According to r²SCAN+rVV10, the reaction O-[C3H9Si]* + ZnEt2 → O-ZnEt* + [C3H9Si]Et (ZnEt2 = diethylzinc) at a full inhibitor layer of (dimethylamino)trimethylsilane (bound by SiMe3(NMe2) + H* → SiC3H9* + C2H7N; 2.5 per nm²) on amorphous HfO₂ with 6.7 OH/nm² (1.19 nm² surface unit cell) (remark: one patch of a glass that a learned potential made) has a transition-state Bader charge of the reacting O atom of -1.50 e, a transition-state Bader charge of the reacting Si atom of 2.94 e, a transition-state Bader charge of the reacting Zn atom of 1.02 e and a transition-state Bader charge of the reacting C atom of -0.54 e.